We ran r2SCAN on MgCdSn2As4 (I-4) and found that its unit cell dimension a is 6.117 Å and its lattice constant c is 11.96 Å.
We ran r2SCAN on vanadium substituting for Cr in Ti₂CrCN₂ (No. 107) (20% V substitution) (remark: not the ground state; doubtful) and found that its unit cell dimension a is 2.999 Å, its lattice constant c is 12.65 Å, its average nearest-neighbor distance at the 6-coordinate dopant site is 2.134 Å and its volumetric strain based on volume per atom is -0.062 %.
We ran PBEsol on CoPt3 (P-6m2) and found that its unit cell dimension a is 2.713 Å and its lattice constant c is 8.899 Å.
When the point defect Ti_Zr in cubic ZrV₂O₇ (No. 205) (substituted fraction x = 1/4) is calculated with r2SCAN, the unit cell dimension a is 8.820 Å, the average nearest-neighbor distance at the 6-coordinate dopant site is 1.943 Å and the volumetric strain based on volume per atom is -3.132 %.